When the TS for the homogeneous vapor-phase exchange of ligands that converts WOF4 and In(CH3)3 into WO(CH3)F3 and In(CH3)2F (reaction step 1 of 2 on the singlet potential energy surface) is calculated with ωB97X-D3(BJ), the In-F internuclear distance for the bond formed in going from reactants to products is 2.28 Å and the Mayer bond order of the In–F bond formed in the reaction is 0.17.